Simulation summary

V3MnC2(2 1 -2) surface [Pc] by DFT-r2SCAN → surface energy 2.73 J m⁻²